DFT results

transition-state theory on optB88-vdW//r2SCAN+rVV10 (no better than guessing on published processes) run on bare WC(0001), ending in W versus methylated amorphous SiO2 (a model of SiOCH), with 2.8 Si-CH3 and 1.4 OH per nm², initial uptake of bis(ethylcyclopentadienyl)ruthenium after the inhibitor aniline (100 Pa; a full layer wherever it stays), precursor at 10 Pa (remark: r2SCAN+rVV10 missed its lab check on sticking probabilities; first steps on ideal surfaces, not a film's selectivity; one patch of a glass that a learned potential made; the slab may have a lower form; this approach missed its lab check on selectivity; uptake on SiOCH is rough; uptake on WC(0001) may be too high) finished: log10 of the uptake rate on WC(0001) over that on SiOCH (250 °C) = 7.0, log10 of the uptake rate on WC(0001) over that on SiOCH (350 °C) = 5.1